Calculated properties

compound, space group, functional, average nearest-neighbor distance at the 4-coordinate Hg site [Å]
Pb2HgZnSe4, Pm, DFT-r2SCAN, 2.674
Hg4Ba2Si3GeO14, Pm, DFT-r2SCAN, 2.270
Al2Hg2SeTe3, C2, DFT-r2SCAN, 3.105